Task: estimate the rev-vdW-DF2 result for the sublimation 1/2 Ti2(C8H14NO2)2(OiPr)6(s) → TiC17H35NO5(g) (C8H14NO2 has SMILES COCCN=C(C)C=C(C)[O-]) (hypothetical molecular solid isotypic with the zirconium analogue, P1̄, Z(primitive) = 1) (remark: this method missed its lab check on differences between like compounds).
Answer: change in zero-point energy on sublimation -7.9 kJ/mol